DFT results

S1 Se1 W1, 2D form
functional: PBE+D3(BJ)
lattice parameter a: 3.220 Å
⟨d_NN⟩: 2.455 Å
distance between the outermost atomic planes: 3.264 Å

Ru4Zn2SnGe [P4/mmm], 2 + 2 superlattice
functional: DFT-r2SCAN
cell volume per atom: 14.2 Å3/atom

hafnium titanate [P21212]
functional: DFT-PBEsol
cell volume per atom: 11.1 Å3/atom

Sc2V2AlGaAs2 [P21], 2 + 2 superlattice
functional: PET-OMAD-S (machine-learned potential)
cell volume per atom: 16.2 Å3/atom

Cl1 Cr1 P1, 2D form, 2L, θ = 180°, P atop Cr
functional: DFT (LDA)
magnetization M: 0.67 Bohr magnetons per atom

C2 Mo2 Ru1 Ti1 [Imm2]
functional: DFT-PBEsol
theoretical electronic band gap: 0.00 eV

Ge1 Si2 [I41/amd]
functional: vdW-DF
elastic stiffness coefficient c44: 68.16 GPa
isotropic Poisson ratio (VRH): 0.181
calculated Vickers hardness (empirical relation): 8.520 GPa
polycrystalline longitudinal sound velocity: 6.779 km s⁻¹
v_t (polycrystal): 4.230 km s⁻¹
elastic Debye temperature θ_D: 490.7 K

MgZnSi2O6 [Cm], 1 + 1 superlattice
functional: DFT-PBE
m_e*: 0.36 m₀

tin(IV) sulfide, 2D form, bilayer, parallel stacking, S above subsurface S
functional: r²SCAN+D3(BJ)
ionisation energy: 7.07 eV

C1 Hf1 N1 Ti1 [P4/mmm]
functional: MACE-MPA-0 (machine-learned potential)
ΔH_f: -1.38 eV per atom

In2AlGaP4 [P-4m2], 1 + 1 superlattice
functional: DFT-PBE
cell volume per atom: 23.6 Å3/atom

Hf2WMoSi4 [Pmm2]
functional: DFT (LDA)
DOS within ~0.4 eV of E_F: 0.465 states/eV per atom

Cd2TeSe [P4/nmm], 4 + 4 superlattice
functional: PW91
remark: doubtful: the k-mesh, or the interpolation on it, may be too coarse
DOS within ~0.4 eV of E_F: 0.249 states/eV per atom

C1 N1 Nb1 Ta1 [Pmm2], superlattice, 1/1 stacking
functional: LAK
remark: doubtful: it includes the strain energy of another functional's geometry
ΔH_f: -0.76 eV per atom

In1 N2 Sc1 [P3m1], superlattice, 1/1 stacking
functional: revPBE
remark: doubtful
hole eff. mass (directional harmonic avg.): 0.597 m₀

AlBNP [P3m1]
functional: DFT-PBEsol
ΔH_f: -0.82 eV per atom

SiGeC6 [P-4m2], 1 + 1 superlattice
functional: PBEsol+D3
compression modulus: 284 GPa

Pb1 S1 Se1 Sn1 [P4/mmm]
functional: DFT (LDA)
theoretical electronic band gap: 0.00 eV

Al2 Co1 Pt1 [P21]
functional: DFT (LDA)
magnetization M: 0.00 Bohr magnetons per atom

Mo1 Re1 Se8 W2 [P-6m2], superlattice, 1/1 stacking
functional: r²SCAN+rVV10
DOS within ~0.4 eV of E_F: 0.187 states/eV per atom
spin polarization near E_F: 53.78 %
largest on-site spin moment: 0.851 μB

Mg2 S1 Te1 [R3m]
functional: DFT-HSE06
theoretical electronic band gap: 2.31 eV

MoTe2, sheet, two layers, parallel, Te over a hollow
functional: optB88-vdW
remark: doubtful
CBM depth below vacuum: 4.05 eV

Ga1 In1 Se2, 2D form, 2L, θ = 180°, Se atop In
functional: PBE0@PBE
remark: doubtful
ionisation energy: 6.45 eV

Cu [Fm-3m]
functional: DFT-PBE
DOS within ~0.4 eV of E_F: 0.303 states/eV per atom
directionally averaged bare plasma frequency: 8.930 eV
ρ × λ (directional average): 6.776 10⁻¹⁶ Ω m²
experimental value: plasma energy = 9.3 eV (bulk, Drude parameter)

cubic perovskite MgRbF3 [Pm-3m]
functional: DFT (LDA)
remark: doubtful
hole eff. mass (directional harmonic avg.): 2.560 m₀

Ti1 Zr1 [P-3m1], superlattice, 2/2 stacking
functional: AM05
DOS within ~0.4 eV of E_F: 1.181 states/eV per atom

S1 Se3 W2 [P3m1]
functional: r²SCAN+rVV10
m_e*: 0.46 m₀

S1 Se1 Sn1, 2D form, 2L, θ = 180°, S atop Se
functional: r²SCAN+D3(BJ)
remark: doubtful
CBM depth below vacuum: 5.07 eV

HfTiV2C2N2 [P4/mmm], 1 + 1 superlattice
functional: DFT-PBEsol
theoretical electronic band gap: 0.00 eV

Al2 As1 In2 P2 Sb1 [Pmm2], superlattice, 1/1 stacking
functional: TPSS
theoretical electronic band gap: 0.55 eV

tungsten disulphide, 2D form, 2L, θ = 180°, S-over-hollow registry
functional: DFT-PBEsol
CBM depth below vacuum: 3.92 eV

B3 Fe2 Pt1 [Cmcm]
functional: DFT-PBE
remark: not the ground state
magnetization M: 0.22 Bohr magnetons per atom